Calculated properties

Crystal & Space group & Case & Method & Remark & Surface energy per unit area [J/m^2] \\
\hline
MgZrNi4 & F-43m, #216 & (211) facet, spin-unpolarized & DFT (r2SCAN) & - & 2.17 \\
AgCuAuTaTe4 & P-42m, #111 & (201) facet & r2SCAN+rVV10 & may be polar & 0.56 \\